Computed values

Task: estimate the MEAM (force field) result for delta-Al3Ni2 (space group P-3m1, trigonal) (-3% uniaxial strain along [11-20]) (remark: without LO-TO splitting).
Answer: highest-frequency Γ mode without LO–TO splitting 452 cm-1

Task: estimate the hybrid DFT (HSE06) result for MoIrZn (space group P4mm) (remark: without LO-TO splitting).
Answer: highest-frequency Γ mode without LO–TO splitting 269 cm-1

Q: What does DFT (r2SCAN) give for InAl3N2P2 (space group P3m1, trigonal) (remark: without LO-TO splitting)?
A: The highest-frequency Γ mode without LO–TO splitting is 706 cm-1.

Task: estimate the DFT-PBEsol result for AlB2N3 (space group Cmc21) (at 8 GPa) (remark: without LO-TO splitting).
Answer: highest-frequency Γ mode without LO–TO splitting 1133 cm-1

Task: estimate the SOGGA result for hcp Cd (space group P63/mmc) (remark: without LO-TO splitting).
Answer: highest-frequency Γ mode without LO–TO splitting 104 cm-1

Task: estimate the DFT-PBEsol result for CaLiScIn (space group F-43m, cubic) (remark: without LO-TO splitting).
Answer: highest-frequency Γ mode without LO–TO splitting 283 cm-1

Task: estimate the PET-OMat-S (machine-learned potential) result for BeAl2SiAs4 (space group I-42m, tetragonal) (remark: without LO-TO splitting).
Answer: highest-frequency Γ mode without LO–TO splitting 506 cm-1

Q: What does hybrid DFT (HSE06) give for BaGaSiF (space group P4/nmm, tetragonal) (on the lattice of BaAlSiF) (remark: doubtful: a control may not isolate what it is meant to, or may not be quite as described; without LO-TO splitting)?
A: The highest-frequency Γ mode without LO–TO splitting is 314 cm-1.

Task: estimate the DFT-PBEsol result for niobium diphosphide (NbP2) (space group C2/m, monoclinic) (+3.6% uniaxial strain along [010], other dimensions held) (remark: without LO-TO splitting).
Answer: highest-frequency Γ mode without LO–TO splitting 428 cm-1

Task: estimate the DFT-PBEsol result for InAl3P2Sb2 (space group P-4m2) (remark: without LO-TO splitting).
Answer: highest-frequency Γ mode without LO–TO splitting 381 cm-1

Q: What does SevenNet-0 (machine-learned potential) give for InGa3N4 (space group R3m, rhombohedral) (remark: without LO-TO splitting)?
A: The highest-frequency Γ mode without LO–TO splitting is 653 cm-1.

Task: estimate the DFT-PBEsol result for Rb2PdF6 (space group P-3m1, trigonal) (on the lattice of K2PdF6) (remark: without LO-TO splitting).
Answer: highest-frequency Γ mode without LO–TO splitting 594 cm-1